DFT results

With DFT (r2SCAN), we obtain for Ti7Fe4Co2 in C2/m (at 12 GPa) (remark: doubtful: it relaxed to a cell whose proportions differ from the given one's by over 8%) a mean atomic volume of 13.0 Å³ per atom.
Calculations on Hg₆Sr₂RaAs₆ in P3̄1m with DFT-PBEsol yield a mean atomic volume of 26.5 Å³ per atom.